Computed values

NiSi2 (Fm-3m), freestanding 1.24 nm thick membrane with (111) surface orientation, made, 12 atomic layers, both faces Si-terminated and cut 0.78 Å above the next Ni layer, with 8 Cl atoms/nm² adsorbed in an ordered layer on the top face, 300 K, current along [10-1], by projection on atomic spheres / r2SCAN meta-GGA / G_ads/G_total (ballistic, adsorbed Cl) 3.0 % / G_layer/G_total (ballistic, layer 1 from the top, Si) 4.4 % / G_layer/G_total (ballistic, layer 2 from the top, Ni) 14.6 % / G_layer/G_total (ballistic, layer 3 from the top, Si) 3.3 % / G_layer/G_total (ballistic, layer 4 from the top, Si) 3.8 % / G_layer/G_total (ballistic, layer 5 from the top, Ni) 14.0 %